GGA-PBEsol predicts that Ag2FeInO4 (C2/m) has a maximum zone-centre vibrational frequency of the computational cell of 636.6 cm-1 and a maximum site-projected spin moment of 3.688 μ_B.

GGA-PBEsol gives Ba3Sr5Sn16 (Pm, monoclinic) a maximum zone-centre vibrational frequency of the computational cell of 170.8 cm-1 and a mixing enthalpy with respect to Pnma BaSn2 and Pnma SrSn2 of 14.36 meV/atom.

HSE gives CsKAgF5 (Pmmm) (remark: doubtful: it relaxed to a cell whose proportions differ from the given one's by over 8%) a maximum zone-centre vibrational frequency of the computational cell of 568.8 cm-1 and a mixing enthalpy with respect to P4/mmm Cs2AgF5 and P4/mmm K2AgF5 of -0.002 meV/atom.

PET-OMAD-S (machine-learned potential) gives CsLiZnS2 (I-4m2, tetragonal) a maximum zone-centre vibrational frequency of the computational cell of 436.8 cm-1.

r2SCAN+D4 predicts that Mg3CdS4 (P-43m, cubic) has a maximum zone-centre vibrational frequency of the computational cell of 346.3 cm-1 and a mixing enthalpy with respect to F-43m MgS and F-43m CdS of 0.101 meV/atom.

r²SCAN gives Ga5Al3As8 (Amm2, orthorhombic) a maximum zone-centre vibrational frequency of the computational cell of 375.1 cm-1.

r²SCAN gives BaSrCu4O6 (C2/m, monoclinic) (remark: doubtful: differences from other cells or methods may come from unequal k-meshes, smearings or other settings) a maximum zone-centre vibrational frequency of the computational cell of 605.6 cm-1.

rVV10 gives SiSeS (P2/m) a maximum zone-centre vibrational frequency of the computational cell of 489.3 cm-1 and a mixing enthalpy with respect to P-3m1 SiS2 and P-3m1 SiSe2 of 16.77 meV/atom.

HSE gives Li2V2SeS5 (P1, triclinic) a maximum zone-centre vibrational frequency of the computational cell of 572.6 cm-1 and a mixing enthalpy with respect to Cm LiVSe3 and Cm LiVS3 of -3.435 meV/atom.

HSE gives SrSnO3 (Cmcm, orthorhombic) a maximum zone-centre vibrational frequency of the computational cell of 689.4 cm-1.

HSE gives Fr2CuAgSO3 (Cm, monoclinic) a maximum zone-centre vibrational frequency of the computational cell of 621.8 cm-1.

PET-MAD-S 1.6 (machine-learned potential) predicts that MoO3 (P-421m) has a maximum zone-centre vibrational frequency of the computational cell of 986.3 cm-1.